{"compound": "Re on W's site in amorphous WN", "system": "mean over sites", "method": "PBEsol on r2SCAN geometries", "remark": "not checked against measurements; a learned potential made the glass", "substitution energy with bulk Re and bulk W as reference states [eV]": 0.85}
{"compound": "a-Al2O3 (7.2 OH/nm²)", "system": "reaction C4H10O3P* + H2 → BuPO3H2 + H* at a full inhibitor layer of butylphosphonic acid (bound by BuPO3H2 + OH* → PC4H10O3* + H2O; 5.4 per nm²), surface cell area 1.11 nm², p = 10 Pa", "method": "transition-state theory on optB88-vdW//r2SCAN+rVV10", "remark": "r2SCAN+rVV10 missed its lab check on layers' densities and losses; a higher saddle may lie on the way; one patch of a glass that a learned potential made; other bonds change too; the loss may only thin the layer; the reference surface relaxed to a lower form; the slab has a lower form", "log10(r_net / s⁻¹) per site at 150 °C, competing reactions neglected": -21.3, "log10(r_net / s⁻¹) per site at 250 °C, competing reactions neglected": -15.3, "log10(r_net / s⁻¹) per site at 350 °C, competing reactions neglected": -12.2, "log10(r_net / s⁻¹) per site at 450 °C, competing reactions neglected": -10.1}
{"compound": "single gas-phase pair of neutral Rb and Te atoms", "system": "lowest-energy state found, with respect to the isolated atoms", "method": "scalar-relativistic ωB97M-V", "remark": "not checked against measurements", "interaction energy at a separation of 2.2 Å [eV]": 2.141, "interaction energy at a separation of 2.4 Å [eV]": -0.076, "interaction energy at a separation of 2.6 Å [eV]": -1.252}
{"compound": "layered hexagonal (held flat) AlN with La on 8.33% of the cation sites", "system": "clamped to the wurtzite phase's (0001) plane at +2% biaxial strain, one quasi-random Al44La4N48 cell", "method": "DFT (LDA)", "remark": "not checked against measurements", "a-axis lattice constant [Å]": 3.225, "lattice constant c [Å]": 4.481}
{"compound": "reaction OsOCl3⁺(g) → OsCl3(g) + O⁺(g)", "method": "ωB97M-V//ωB97X-D3(BJ)", "remark": "not checked against measurements", "dissociation energy (T = 0 K) [eV]": 9.27}
{"compound": "e + W(CO)2(PH3) → PH3 + W(CO)2+ + 2e (dissociative ionization, gas phase)", "method": "r2SCAN-D4//ωB97X-D3(BJ)", "remark": "not checked against measurements; a ground state's spin is unsure", "0 K thermochemical limit for the reaction [eV]": 9.53}
{"compound": "the (3 3 10)[1-10] symmetric tilt grain boundary in C11b WSi2", "method": "DFT-r2SCAN", "remark": "not checked against measurements", "excess energy of the grain boundary per unit area [J/m²]": 2.247, "excess volume per unit area [Å]": 0.29}
{"compound": "amorphous MoO3 slab with a surface OH density of 4.1 per nm², modeling the native oxide on molybdenum", "system": "reaction [C4H9S]* + MoO2Cl2 → Cl* + [C4H9S]MoO2Cl at a full inhibitor layer of butanethiol (bound by BuSH + OH* → C4H9S* + H2O; 4.1 per nm²), lateral cell area: 1.46 nm²", "method": "rev-vdW-DF2//r2SCAN+rVV10", "remark": "not checked against measurements; one patch of a glass that a learned potential made", "reaction energy from the separated reactants to the separated products [eV]": 1.47}
{"compound": "low quartz (SiO2)", "system": "Os atom occupying a Si lattice site, M_tot = 1 μ_B at q = +1, M_tot = 0 μ_B at q = 0", "method": "DFT-HSE06", "remark": "the spin is unsure; such values missed their lab check", "FWHM at 0 K of the luminescence from electron capture by a centre of charge +1 [eV]": 0.56, "free-to-bound emission linewidth at 0 K (hole capture in charge state 0) [eV]": 0.58}
{"compound": "Pt-Al compound PtAl", "space_group": "P2_13", "system": "free-standing (111) nanofilm (thickness 1.69 nm), Pt-terminated upper face with the next Al layer 0.87 Å below the cut, dissimilar lower face, 24 atomic layers, I ∥ [10-1] at 300 K", "method": "PBEsol + non-self-consistent spin-orbit coupling on rescaled r2SCAN geometries", "remark": "not checked against measurements", "Sharvin conductance per unit width with EF shifted by -0.2 eV [G₀/nm]": 4.08, "Sharvin conductance per unit width with EF shifted by -0.1 eV [G₀/nm]": 4.37, "Sharvin conductance per unit width with EF shifted by +0.1 eV [G₀/nm]": 3.94, "Sharvin conductance per unit width with EF shifted by +0.2 eV [G₀/nm]": 3.35}
{"compound": "interstitial oxygen impurity just beneath the (111) face of iridium", "system": "O coverage 5.2 atoms/nm² (3 per cell), most weakly bound atom at its most stable site 2.15–4.3 Å below the surface, the rest staying adsorbed", "method": "rev-vdW-DF2", "remark": "this method missed its lab check on pure metals", "energy referenced to oxygen adsorbed on the surface [eV]": 3.79}
{"compound": "polar o-Hf0.5Zr0.5O2 with 6.25% of the cations replaced by Ti", "system": "(001) film, biaxial strain ε = +1%, one quasi-random cation arrangement in a Hf15Zr15Ti2O64 cell", "method": "r2SCAN+rVV10", "ECN of Ti": 5.5, "mean Ti bond length [Å]": 1.993, "ECN of Hf": 6.7, "mean Hf bond length [Å]": 2.134, "ECN of Zr": 6.7, "mean Zr bond length [Å]": 2.148}